Calculated properties

r2SCAN gives TiGaO3 (R-3) a net spin moment of 0.2 μB per atom.
HSE06 gives rhombohedral Cd₂Mn₃SSe₄ (R3m, #160) (remark: not the ground state) a net spin moment of 1.5 μB per atom.